Calculated properties

With DD-PBE0 on HSE06 geometries, we obtain for a Si_B-H_i pair in h-BN (space group P63/mmc, no. 194) (at the measured lattice, charge +1, spin 1/2, about Cs symmetry, nucleus: N with 3 B at 1.44 to 1.45 Å, 3.63 Å from the atom with the most spin, mean of 2 alike) (remark: this charge is never the stable one) an isotropic hyperfine parameter A_iso of ¹⁴N of 2.23 MHz, a ¹⁴N anisotropic hyperfine constant b (A∥ = a + 2b) of 0.50 MHz, a ¹⁴N quadrupole coupling constant e²qQ/h of -0.05 MHz and a spin density integrated over the atom's Voronoi cell of 0.011 electrons.
Calculations on gaseous P(NH2)(OtBu)2 (name: aminobis(tert-butoxy)phosphine) with binary-encounter-Bethe (BEB) theory on G0W0 levels//ωB97X-D3(BJ) (remark: not checked against measurements) yield an electron energy E_max at peak ionization cross section of 76 eV.
With PBEsol on r2SCAN geometries, we obtain for interstitially incorporated Zr in amorphous Ru80P20 (relaxed from the largest voids, mean over sites) (remark: the same calculation in r2SCAN missed its lab check; a learned potential made the glass; other atoms move most in some hops; single hops understate the barrier to diffusion) a minimum migration energy for one hop of 2.24 eV.
Calculations on the gas-phase oxidative addition Rh(EtCp) + H2S → RhH(EtCp)(SH) with CCSD(T)//ωB97X-D3(BJ) (remark: the same calculation in ωB97M-V missed its lab check on transition metals' reaction enthalpies) yield a molar reaction enthalpy ΔrH at T = 298 K of -233.3 kJ/mol.
With r2SCAN, we obtain for interstitial Cl in amorphous Ga-Zn oxide (Ga:Zn = 5:1) (mean over sites, Fermi level at the conduction band minimum, against ½Cl2) (remark: a learned potential made the glass; not checked against measurements) an E_f (q = -1) of -1.22 eV.
Calculations on a C atom (bonded to 3 H and C; one of 9 alike) of intact adsorbed Ta(NtBu)(NEt2)3 on β-Si3N4 (0001) surface without adsorbates (coverage 0.67 per nm²) with HSE06 ΔSCF on r2SCAN+rVV10 geometries (remark: not checked against measurements; the surface is metastable, as it has a lower form) yield a core-level C 1s binding-energy shift (relative to C bonded to 3 H and C in gaseous Ta(NtBu)(NEt2)3, a mean over 9 such atoms) of 0.75 eV.
Calculations on a Hf_Zr-N_O pair in monoclinic ZrO2 (charge 0, spin 1/2, on the O site with 3 Zr at a mean 2.09 Å, about C1 symmetry, nucleus: Hf with 6 O at 2.04 to 2.24 Å and 1 N at 2.11 Å, part of the defect, 2.11 Å from the atom with the most spin) with DD-PBE0 on HSE06 geometries (remark: this charge is never the stable one) yield a spin density integrated over the atom's Voronoi cell of -0.002 electrons.
Calculations on the gas-phase ligand exchange WO2Cl2 + SiH2Cl2 → WH(O)2Cl + SiHCl3 with transition-state theory with Eckart tunneling on CCSD(T)//ωB97X-D3(BJ) (remark: not checked against measurements; its basis overbinds saddles with such heavy atoms, so the barrier is probably too low) yield a log10 k_HPL at 100 °C (k in cm³/molecule/s) of -29.8, a log10 k_HPL at 200 °C (k in cm³/molecule/s) of -26.7, a log10 k_HPL at 300 °C (k in cm³/molecule/s) of -24.7 and a log10 k_HPL at 400 °C (k in cm³/molecule/s) of -23.2.